formula; space group; system; functional; remark; electron band mass [mₑ]; observed
Zn2Ga3AlO8; R-3m; shear strain of +3.6% between the [1-100] and [0001] directions; mBJ; -; 0.36; -
antifluorite dimagnesium carbide; -; (001) in-plane biaxial strain of -2.25%; HSE06; -; 0.26; -
Li2HCl; R-3m; +3% biaxial strain in the (0001) plane; PBEsol; -; 0.47; -
GeSi13; Cm; 1.5 GPa; GFN1-xTB (tight binding); doubtful; 0.39; -
ordered InP0.25As0.75; Amm2; -; r²SCAN; doubtful: the gap is so narrow that the bands may be inverted; 0.02; -
SrBi2TiO6; R3; 6 GPa; HSE06; -; 0.87; -
chromium sulfide chloride; Pmmn; -; TASK; -; 0.49; -
half-Heusler TiNiGe; -; -; HSEsol; -; 0.63; -
ordered AlSb0.6As0.4; C2; -; PBEsol; doubtful; 0.32; -
GaBN2; P3m1; -; LDA; -; 0.40; -
Zr2Sn2S7Se; Cm; -; PBEsol; doubtful: the gap is so narrow that the bands may be inverted; 0.52; -
C8H20Cl4Se2Sn; P2_1/c; 1 GPa; rVV10; -; 1.61; -
C30H36Br2N2O4; P-1; 1.5 GPa; HSE06+D3(BJ); -; 2.87; -
BaMgAg2Nb2O8; P-3; -; TM; -; 0.58; -
C10H12N4O5Te; P1; -; PBEsol+D3; doubtful; 4.52; -
tetrafluoromethane; Cmc2_1; 2 GPa; rev-vdW-DF2; -; 0.67; -
CsLaSeTe; R3m; -; LDA; -; 0.55; -
HfPtS2Se2; Cm; -; rVV10; -; 0.41; -
potassium peroxide; Cmce; -; mBJ; -; 1.30; -
Ga2TeSe4; I4/m; -1% uniaxial strain along [001]; r²SCAN; -; 0.27; -
C2H6Hg; P2_1/c; at the lattice parameters of C2H6Zn; HSE06+D3; doubtful; 1.38; -
alpha-boron; R-3m; [11-20] axis strained uniaxially by -1.6%; PBEsol; doubtful; 0.68; unstrained B (β-rhombohedral, R-3m): electron mass = 4.5 m_e
ilmenite-type zinc metagermanate; -; -; HSE06; -; 0.27; -
AgZrPO5; C2/c; -; PBEsol; -; 0.55; -
CCl3F3Si; C2/m; -; r²SCAN+D3(BJ)-ATM; -; 2.12; -
α-SnSe; Pnma; +0.75% uniaxial strain along [001]; vdW-DF-C09; -; 0.21; -
C6H8N2O2; P2_1/c; 4 GPa; rVV10; -; 2.21; -
Ag3CuS2; I4_1/a; +1.6% biaxial (001) strain at constant perpendicular cell length; mTASK; doubtful: the result may have an error that comes from the set-up or the analysis; 0.41; -
carbon dioxide; P4_2/mnm; 0.5 GPa; r²SCAN+D3(BJ); -; 0.71; -
NaAlSiS4; I-4; -; PBEsol; doubtful; 1.23; -
nitrogen; P-1; 3 GPa; vdW-DF-cx; -; 1.14; -
BeMg3S2Se2; R3m; -; OFR2; -; 0.26; -